Sc2AlO4 (Fd-3m) by r2SCAN → smallest eigenvalue of the plasma frequency tensor 2.28 eV, plasma frequency anisotropy ωp,mid/ωp,max along the principal axes 1, solar absorptance of a flat surface 70 %, daylight transmittance at a film thickness of 10 nm 89 %, quasi-static Q_LSPR (−ε1/ε2) at 633 nm 0.00, reflectance (633 nm) 4 %
Sc3ON2 (Immm) by r2SCAN → smallest eigenvalue of the plasma frequency tensor 5.12 eV, plasma frequency anisotropy ωp,mid/ωp,max along the principal axes 0.95, solar absorptance of a flat surface 39 %, daylight transmittance at a film thickness of 10 nm 94 %, quasi-static Q_LSPR (−ε1/ε2) at 633 nm 1.91, reflectance (633 nm) 63 %